Compound, Symmetry, System, Method, Remark, Result
NiAl2O4, "I41/amd, tetragonal", "Sc-on-Ni substitution (ScNi), 1 out of 4", HISS, -, D(E) averaged from about 0.4 eV below to about 0.4 eV above EF 0.000 states/eV per atom; total spin moment ms of the cell 5 Bohr magnetons; largest local spin magnetic moment μ_spin 1.746 Bohr magnetons
Zr3Ti3GeSi2, "P31m, trigonal", "vanadium-on-Ti substitution, 1 out of 9", r²SCAN+SOC, -, D(E) averaged from about 0.4 eV below to about 0.4 eV above EF 0.626 states/eV per atom
YCu2Zn3, "P6/mmm, hexagonal", "Pt-on-Cu substitution (PtCu), 1 out of 12", HSE12s, -, D(E) averaged from about 0.4 eV below to about 0.4 eV above EF 0.411 states/eV per atom
Y2CuAs2, P63/mmc, "Lu substituting for Y, 1 in 12", r2SCAN meta-GGA, -, D(E) averaged from about 0.4 eV below to about 0.4 eV above EF 0.300 states/eV per atom
HfTaCr, Imma, -, MS-PBEl, -, D(E) averaged from about 0.4 eV below to about 0.4 eV above EF 0.956 states/eV per atom
CaLa2Ni2, Cmmm, "(110) surface, 12.1 Å film", vdW-DF-cx, -, work function φ 2.7 eV
U2SbN2, P-3m1, -, HSE06 hybrid DFT, doubtful: it includes the strain energy of another functional's geometry, E_form -1.4 eV per atom
Rh2Pd (0001) surface, "P-3m1, trigonal", 13.2 Å thick layer, r2SCAN meta-GGA, -, γ_surf 2.5 J/m^2
InPS2Se2, "P1, triclinic", "Si-on-In substitution (SiIn), 1 out of 6", r2SCAN meta-GGA, -, a-axis lattice constant 5.867 Å; lattice parameter b 5.940 Å; cell length c 6.096 Å; mean distance between the dopant and its 4 nearest neighbours 2.226 Å; relative change in volume per atom -0.373 %
Ca3SiO, Imma, "Cr substituting for Ca (10-fold site), 4.17% Cr", SCAN+rVV10, -, total spin moment ms of the cell 4.074 Bohr magnetons; largest local spin magnetic moment μ_spin 3.834 Bohr magnetons
MoRh3Zn2 (101) surface, "P4/mmm, tetragonal", 10.9 Å thick layer, LDA (VWN), -, D(E) averaged from about 0.2 eV below to about 0.2 eV above EF 0.737 states/eV per atom
Mg2ZnS3, Cc, "In substituting for Mg (site 2 of 2), 1 in 12", GGA-PBEsol, "doubtful: the moment doesn't fit the electron count, so bands are partly filled on this k-mesh", total spin moment ms of the cell 0.889 Bohr magnetons; largest local spin magnetic moment μ_spin 0.202 Bohr magnetons